First-principles data

InP, phosphorus self-interstitial, charge +1, Cs symmetry, local vibrational mode: the 2nd highest of 7 found about its light atoms by r2SCAN => share of the mode's kinetic energy (on a P 2.23 Å from the defect's P, the higher in share of 2 such) 0.31, share of the mode's kinetic energy (on a P 2.23 Å from the defect's P, the lower in share of 2 such) 0.30, share of the mode's kinetic energy (on the defect's P) 0.29, share of the mode's kinetic energy (on an In 2.44 Å from the defect's P) 0.03, angle of the motion from a ⟨111⟩ direction (for the defect's P) 16 degrees
GaN, substitutional iron impurity at the gallium site adjacent to a substitutional lithium impurity at the gallium site, charge -2, Cs symmetry, local vibrational mode: the 8th highest of 9, in a phonon gap by r2SCAN => share of the mode's kinetic energy (on the defect's Li) 0.35, share of the mode's kinetic energy (on an N 2.05 Å from the defect's Li) 0.19, share of the mode's kinetic energy (on an N 2.02 Å from the defect's Li, the higher in share of 2 such) 0.08, share of the mode's kinetic energy (on a nearby Fe) 0.05, share of the mode's kinetic energy (on an N 2.02 Å from the defect's Li, the lower in share of 2 such) 0.04, angle of the motion from the c axis (for the defect's Li) 88 degrees